{"formula": "Na5Ho4Si4O16F", "sg": "I-4", "xc": "r2SCAN meta-GGA", "splitting of the top two valence bands [eV]": 0.00}
{"formula": "MgPtF6", "sg": "R-3", "xc": "r2SCAN meta-GGA", "splitting of the top two valence bands [eV]": 0.07}
{"formula": "K2Bi2SeS3", "sg": "P1", "xc": "r2SCAN+rVV10", "splitting of the top two valence bands [eV]": 0.20}
{"formula": "Rb3AcSb2O6", "sg": "P-3m1", "xc": "r2SCAN meta-GGA", "splitting of the top two valence bands [eV]": 0.29}
{"formula": "Bi2SnO5", "sg": "Pnma", "xc": "r2SCAN meta-GGA", "splitting of the top two valence bands [eV]": 0.00}
{"formula": "B2P2N2Br4Cl6", "sg": "Cmce", "xc": "r2SCAN+rVV10", "splitting of the top two valence bands [eV]": 0.00}
{"formula": "CePtCl6", "sg": "C2/m", "xc": "r2SCAN+rVV10", "splitting of the top two valence bands [eV]": 0.08}
{"formula": "RbCaZnCl5", "sg": "C2/c", "xc": "r2SCAN+rVV10", "splitting of the top two valence bands [eV]": 0.00}
{"formula": "Sr4GeTeI2", "sg": "P2/m", "xc": "r2SCAN+rVV10", "splitting of the top two valence bands [eV]": 0.44}
{"formula": "CBrF3", "sg": "P21/c", "xc": "r2SCAN+rVV10", "splitting of the top two valence bands [eV]": 0.00}
{"formula": "ZrTiIr2Sb2", "sg": "Pm", "xc": "r2SCAN meta-GGA", "splitting of the top two valence bands [eV]": 0.00}
{"formula": "C10H16ClN3O3", "sg": "P-1", "xc": "r2SCAN+rVV10", "splitting of the top two valence bands [eV]": 0.19}
{"formula": "C12H14N2O4SZn", "sg": "P-1", "xc": "r2SCAN+rVV10", "splitting of the top two valence bands [eV]": 0.70}
{"formula": "YAlSe3", "sg": "Pm", "xc": "r2SCAN+rVV10", "splitting of the top two valence bands [eV]": 0.00}
{"formula": "CsTlY2S4", "sg": "P-6m2", "xc": "r2SCAN+rVV10", "splitting of the top two valence bands [eV]": 0.53}
{"formula": "CaMg2(SO4)3", "sg": "P63/m", "xc": "r2SCAN meta-GGA", "splitting of the top two valence bands [eV]": 0.00}
{"formula": "CsSbPoO6", "sg": "Imma", "xc": "r2SCAN meta-GGA", "splitting of the top two valence bands [eV]": 0.01}
{"formula": "LiAcCl4", "sg": "I41/a", "xc": "r2SCAN+rVV10", "splitting of the top two valence bands [eV]": 0.00}
{"formula": "cubic Cs3Sb", "sg": "Fm-3m", "xc": "r2SCAN+rVV10", "splitting of the top two valence bands [eV]": 0.00}
{"formula": "Cs3NaGe4", "sg": "Cmcm", "xc": "r2SCAN meta-GGA", "splitting of the top two valence bands [eV]": 0.00}
{"formula": "olivine-type LiScSiO4", "xc": "r2SCAN meta-GGA", "splitting of the top two valence bands [eV]": 0.00}
{"formula": "Y2WO6", "sg": "P212121", "xc": "r2SCAN meta-GGA", "splitting of the top two valence bands [eV]": 0.00}
{"formula": "C17H19IrOS", "sg": "P-1", "xc": "r2SCAN+rVV10", "splitting of the top two valence bands [eV]": 0.29}
{"formula": "TbWB4", "sg": "Pbam", "xc": "r2SCAN meta-GGA", "splitting of the top two valence bands [eV]": 0.00}